DFT results

Crystal & Symmetry & System & Method & Remark & Result \\
\hline
Pd2GeBi & Cm & +1% uniaxial strain along [100], other dimensions held & PW91 & - & density of states within about 0.2 eV of the Fermi level 0.359 states/eV per atom \\
VTaO$_4$ & Cmmm & under uniaxial strain of -1.2% in the [001] direction & DFT (PBE) & doubtful: the average over energy may be far from the value at the Fermi level itself, and can even change the other way & density of states within about 0.2 eV of the Fermi level 0.476 states/eV per atom \\
ordered W$_{0.5}$Mo$_{0.5}$Si$_2$ & Cmmm & - & DFT (PBE) & doubtful & density of states within about 0.2 eV of the Fermi level 0.087 states/eV per atom \\
Eu$_3$STe$_2$ & P$\bar{3}$m1 & - & WC & doubtful & density of states within about 0.2 eV of the Fermi level 0.627 states/eV per atom; spin polarisation near the Fermi level 85.89 % \\
HfSi$_2$ & Fddd & - & DFT-LDA & - & density of states within about 0.2 eV of the Fermi level 0.298 states/eV per atom \\
MoReSe4 & P-6m2 & - & optB88-vdW & - & density of states within about 0.2 eV of the Fermi level 0.557 states/eV per atom \\
CuLi$_2$Sn & Fm$\bar{3}$m & - & DFT-LDA & - & density of states within about 0.2 eV of the Fermi level 0.274 states/eV per atom; mean Fermi velocity 10.85 10⁵ m/s \\
CuCl$_2$ & - & 2D sheet & r2SCAN meta-GGA & - & density of states within about 0.2 eV of the Fermi level 1.093 states/eV per atom; largest spin moment on one atom 0.000 μB \\
TiAg & P-6m2 & - & r2SCAN meta-GGA & - & density of states within about 0.2 eV of the Fermi level 1.329 states/eV per atom; mean Fermi velocity 2.671 10⁵ m/s \\
BN & P$\bar{6}$m2 & - & r2SCAN meta-GGA & - & density of states within about 0.2 eV of the Fermi level 0.204 states/eV per atom; mean Fermi velocity 9.265 10⁵ m/s \\
InAlO$_3$ & Pm$\bar{3}$m & in the unit cell of LaAlO$_3$ & r2SCAN meta-GGA & - & density of states within about 0.2 eV of the Fermi level 0.222 states/eV per atom \\
Pb$_2$BiTaO$_6$ & P4/mmm & - & r2SCAN meta-GGA & doubtful & density of states within about 0.2 eV of the Fermi level 0.157 states/eV per atom \\